Compound, Symmetry, Theory, Remark, Excess enthalpy over a mechanical mixture of Pnma TiO₂ and Pnma ZrO₂ [meV/atom]
ordered Zr₀.₅Ti₀.₅O₂, Pmc2₁, hybrid DFT (HSE06), doubtful: the cell and its end members may not have kept one structure, 39.82